| compound | method | remark | binding energy (positive if they attract) (between neutral defects) [eV] |
|---|---|---|---|
| (C_S–V_S) pair, both in one S plane, in free-standing trigonal-prismatic (2H) monolayer MoS<sub>2</sub> | r2SCAN+rVV10 | not checked against measurements | -0.05 |
| vacancy of Mo beside an adatom of H in free-standing monolayer 2H-MoTe<sub>2</sub> | rev-vdW-DF2 | the same atoms are lower as another defect; not checked against measurements | 1.56 |